Within LAK on r2SCAN geometries, an O atom (bonded to 1 Ga and 2 Zn; 2.67 Å from the defect) at an O vacancy holding two H (charge 0; as two H on metals; the missing O was bonded to 1 In and 3 Zn; nearest metals Zn at 1.8 Å, In at 1.9 Å, Zn at 2.0 Å, Zn at 3.2 Å and Zn at 3.2 Å) in low-density non-crystalline InGaZnO₄ (mass density 4.75 g/cm³) (remark: such values missed their lab check; a learned potential made the glass; includes a lasting rearrangement of the glass) is found to have a quadrupole coupling C_Q of ¹⁷O of 4.92 MHz. Within r2SCAN meta-GGA, an O atom (bonded to 3 Ga; 3.19 Å from the defect) at an O vacancy (charge +2; the missing O was bonded to 3 Ga; nearest metals Ga at 1.6 Å, Ga at 2.0 Å, Ga at 2.1 Å, In at 2.9 Å and Ga at 3.6 Å) in In-Ga-O in the amorphous phase (In:Ga at. ratio 1:5) (remark: such values missed their lab check; a learned potential made the glass) is found to have a quadrupole coupling C_Q of ¹⁷O of 5.99 MHz and a field-gradient asymmetry η of 0.42. An O atom (bonded to 2 In and 2 Ga; 3.14 Å from the defect) at an O vacancy (charge +2; the missing O was bonded to 1 In, 1 Ga and 1 Zn; nearest metals In at 2.1 Å, Ga at 2.1 Å, Zn at 2.4 Å, In at 3.2 Å and Ga at 3.3 Å) in a-In–Ga–Zn–O with cation ratio In:Ga:Zn = 3:1:1 was studied in r2SCAN meta-GGA (remark: such values missed their lab check; a learned potential made the glass), where its quadrupole coupling C_Q of ¹⁷O equals -2.03 MHz and its field-gradient asymmetry η equals 0.66. Within HSE06 on r2SCAN geometries, an O atom (bonded to 2 In and 1 Ga; 2.73 Å from the defect) at an O vacancy (charge +2; the missing O was bonded to 4 In; nearest metals In at 2.3 Å, In at 2.4 Å, In at 2.6 Å, In at 2.7 Å and Ga at 3.3 Å) in a-In–Ga–Zn–O with cation ratio In:Ga:Zn = 3:2:1 (remark: such values missed their lab check; a learned potential made the glass; the structure isn't a minimum in HSE06) is found to have a quadrupole coupling C_Q of ¹⁷O of 5.34 MHz. Within r2SCAN with semicore states, an O atom (bonded to 2 Ga and 1 Zn at 1.84 to 1.95 Å) (the lower in coupling of 2 such) in a-In–Ga–Zn–O with cation ratio In:Ga:Zn = 1:3:6 (defect-free, quenched sample 8) (remark: such values missed their lab check; a learned potential made the glass) is found to have a quadrupole coupling C_Q of ¹⁷O of 4.06 MHz. An O atom (bonded to 4 Zn; 3.25 Å from the defect) at an O vacancy (charge 0; the missing O was bonded to 4 Zn; nearest metals Zn at 1.6 Å, Zn at 1.7 Å, Zn at 1.7 Å, Zn at 2.0 Å and Zn at 3.1 Å) in Ga-Zn-O in the amorphous phase (Ga:Zn at. ratio 1:5) was studied in HSE06 on r2SCAN geometries (remark: such values missed their lab check; a learned potential made the glass), where its quadrupole coupling C_Q of ¹⁷O equals 2.71 MHz. An O atom (bonded to 2 In and 2 Zn; 2.98 Å from the defect) at an O vacancy holding one H (charge +1; as H on metal; the missing O was bonded to 1 In and 2 Zn; nearest metals Zn at 1.9 Å, Zn at 2.0 Å, In at 2.3 Å, Zn at 2.8 Å and Zn at 3.1 Å) in amorphous In-Ga-Zn oxide (In:Ga:Zn = 5:1:6) was studied in LAK on r2SCAN geometries (remark: such values missed their lab check; a learned potential made the glass; includes a lasting rearrangement of the glass), where its quadrupole coupling C_Q of ¹⁷O equals 2.25 MHz. Within HSE06 on r2SCAN geometries, an O atom (bonded to 3 Ga; 3.04 Å from the defect) at an O vacancy (charge +2; the missing O was bonded to 3 Ga; nearest metals Ga at 2.0 Å, Ga at 2.5 Å, Ga at 3.1 Å, Ga at 3.5 Å and Ga at 3.5 Å) in Ga-Zn-O in the amorphous phase (Ga:Zn at. ratio 2:1) (remark: such values missed their lab check; a learned potential made the glass) is found to have a quadrupole coupling C_Q of ¹⁷O of 6.48 MHz.